Calculated properties

- WTaS2Se2 (space group P-6m2), neutral Se_S, 24-atom cell, from the pure elements: PET-OMat-S (machine-learned potential) (remark: doubtful: it includes the strain energy of another functional's geometry) ΔEf 0.37 eV
- ordered GeS0.5Se0.5, neutral Vac_S in a sheet, 36-atom cell, from the pure elements: LDA (remark: doubtful: it includes the strain energy of another functional's geometry) ΔEf 2.41 eV
- Sr2Ca2Sb2O (space group Imm2), neutral Sr_Ca (14-fold site), 35-atom cell, from the pure elements: r²SCAN (remark: doubtful: it includes the strain energy of another functional's geometry) ΔEf 0.34 eV
- GaAlO3 (space group R3), neutral O_i, 40-atom cell, from the pure elements: PBE+D3 (remark: doubtful: it includes the strain energy of another functional's geometry) ΔEf 2.75 eV
- C15 ZrZn2 (space group Fd-3m), neutral Zr vacancy, 24-atom cell, Zr-rich: PBEsol ΔEf 1.84 eV
- ordered Ga0.5Al0.5Sb (space group Pm), neutral Li_i, 24-atom cell, from the pure elements: PBEsol ΔEf -0.13 eV
- SnSiGeO6 (space group P1), neutral Vac_O (site 5 of 6), 27-atom cell, from the pure elements: MACE-MPA-0 (machine-learned potential) ΔEf 3.37 eV
- ordered W0.25Mo0.75Se0.75Te1.25 (space group Pm), neutral Vac_Se (next to 2 Mo and 1 W), 24-atom cell, from the pure elements: PBE (remark: doubtful: it includes the strain energy of another functional's geometry) ΔEf 2.17 eV
- ZrTiS4 (space group P21/m), neutral S vacancy (next to 1 Ti and 2 Zr), 24-atom cell, from the pure elements: PBEsol ΔEf 2.26 eV
- MgV2O6 (space group C2/m), neutral Mg_V, 27-atom cell, from the pure elements: PBEsol (remark: doubtful: it includes the strain energy of another functional's geometry) ΔEf 7.33 eV
- Nb2CN (space group Pmmn), neutral Vac_N, 32-atom cell, from the pure elements: PBE (remark: doubtful: it includes the strain energy of another functional's geometry) ΔEf 1.34 eV
- ordered Ge1.5Si1.5N4 (space group P-6), neutral Si_Ge, 42-atom cell, from the pure elements: MACE-MPA-0 (machine-learned potential) ΔEf -2.42 eV
- ordered Mg2Hf0.5Zr0.5O4 (space group C2/m), neutral Hf_Mg (6-fold site), 28-atom cell, from the pure elements: r²SCAN (remark: doubtful) ΔEf 1.73 eV
- ordered ZnS0.5Se0.5 (space group P3m1), neutral Vac_S (site 3 of 3), 36-atom cell, from the pure elements: PBE+D3 (remark: doubtful: it includes the strain energy of another functional's geometry) ΔEf 3.94 eV
- ordered Li2CdSi0.5Ge0.5O4 (space group Pm), neutral Vac_O (site 4 of 6), 32-atom cell, from the pure elements: r²SCAN+D3(BJ)-ATM (remark: doubtful: it includes the strain energy of another functional's geometry) ΔEf 4.03 eV
- FeCr2S4 (space group Fd-3m), neutral Fe-on-Cr antisite, 28-atom cell, from the pure elements: r²SCAN (remark: doubtful: it includes the strain energy of another functional's geometry) ΔEf 1.37 eV